First-principles data

* diamond cubic Si (space group Fd-3m), Bi on Si's site next to C on Si's site: HSE06 pair binding energy for Bi_Si⁺ + C_Si⁰ -> (Bi_Si-C_Si)⁺ (> 0 is attractive) -0.01 eV, pair binding energy for Bi_Si⁰ + C_Si⁰ -> (Bi_Si-C_Si)⁰ (> 0 is attractive) 0.31 eV, pair binding energy for Bi_Si⁰ + C_Si⁰ + e⁻ -> (Bi_Si-C_Si)⁻ (> 0 is attractive) 0.44 eV
* hafnium (Hf) (space group P6/mmm), dilute Au dopant: r²SCAN (remark: it replaces Hf) solution enthalpy referenced to the pure solute element -0.58 eV, volume change -3.5 Å³ per solute atom
* Y4Ti3GeO14 (space group R-3m), fluorine-on-oxygen substitution, 18h position, fractional coordinates 0.14, 0.86, 0.69: r2SCAN with HSE06 band edges (remark: further charges may be stable) ZPL energy for hole capture by the 0 charge state 3.77 eV, reorganisation energy λ for hole capture by a centre of charge 0 0.98 eV, average phonon energy for hole capture in charge state 0 71 meV, lower bound on the electron–phonon coupling strength (Huang–Rhys S) for hole capture at defect charge 0 13.8, classical barrier for nonradiative hole capture in charge state 0 2.00 eV, vertical emission energy for radiative hole capture by the 0 state 2.80 eV
* hafnium orthosilicate (HfSiO4) (space group I41/amd), complex of a fluorine-on-oxygen substitution and a boron-on-silicon substitution: HSE06 pair binding energy for B_Si⁰ + F_O⁺ -> (B_Si-F_O)⁺ (> 0 is attractive) 0.91 eV, pair binding energy for B_Si⁻ + F_O⁺ -> (B_Si-F_O)⁰ (> 0 is attractive) 1.70 eV
* bixbyite yttria, gallium-on-yttrium substitution, 8a (0, 0, 0): r2SCAN with HSE06 band edges ZPL energy for hole capture by the -2 charge state 4.19 eV, reorganisation energy λ for hole capture by a centre of charge -2 1.38 eV, average phonon energy for hole capture in charge state -2 42 meV, lower bound on the electron–phonon coupling strength (Huang–Rhys S) for hole capture at defect charge -2 32.5, classical barrier for nonradiative hole capture in charge state -2 1.42 eV, vertical emission energy for radiative hole capture by the -2 state 2.80 eV
* wurtzite-derived Mg2SbN3, (110) surface, MgSbN2 termination above MgN, from the bulk band edges: HSE06 valence band maximum below the vacuum level 6.1 eV
* LaGaOSe2 (space group Pca21), (110) surface, LaSe termination above Ga, from the bulk band edges: HSE06 valence band maximum below the vacuum level 5.6 eV
* Ca2ZrO4 (space group Pbam), neutral O vacancy, site 4g at 0.23 0.04 0, O-rich: r²SCAN formation energy E_f 7.0 eV